Computed values

| Crystal | Space group | System | Method | Surface energy σ [J/m²] |
|---|---|---|---|---|
| (10-10)-oriented V3Ta2Si surface | P63/mmc | terminated by a half-occupied layer of Si, with 2 V beneath | r²SCAN | 2.64 |